Calculated properties

ClF$_{3}$ on a β-Si$_{3}$N$_{4}$(0001) substrate with NH$_{2}$ and NH areal densities of 6.0 and 6.0 nm⁻², respectively, not dissociated, surface concentration 0.67E14 cm-2 by rev-vdW-DF2//r²SCAN+rVV10 (remark: not checked against measurements; at best metastable, as a reacted form is lower in r2SCAN+rVV10) => E$_{slab}$+ads − E$_{slab}$ − E$_{ads}$,free -1.38 eV
Ru adatom on free-standing graphene with a divacancy having 4 edge C atoms substituted by O by r²SCAN+rVV10 (remark: this method missed its lab check) => −ΔE$_{ads}$ at the most stable site, relative to the free atom 2.04 eV, most favourable site energy per Ru atom relative to bulk Ru 4.64 eV, energy change from an adatom on the pristine sheet to the most stable site -0.60 eV